Simulation summary

PBEsol gives a bismuth dopant on an antimony site (Bi$_\text{Sb}$) in trigonal Ba$_{3}$MnSb$_{2}$O$_{9}$ (P-3m1) (1-in-4 replacement) a substitution energy E$_{sub}$ of 0.63 eV.